Computed values

* ordered Hf$_{0.75}$Zr$_{0.25}$S$_{2}$ (space group Cm): RPA@r2SCAN formation energy -1.83 eV per atom
* CsRbTlBi (space group Imm2): r2SCAN formation energy -0.41 eV per atom
* Pt5PdNi6 (space group Immm): r2SCAN formation energy -0.11 eV per atom
* Cs$_{3}$TaS$_{2}$Se$_{2}$ (space group Fmm2): LDA formation energy -1.40 eV per atom